Calculated properties

crystal & space group & method & magnetic moment [μB per atom] \\
\hline
MgBe2H6 & Ibam & DFT (r2SCAN) & 0.00 \\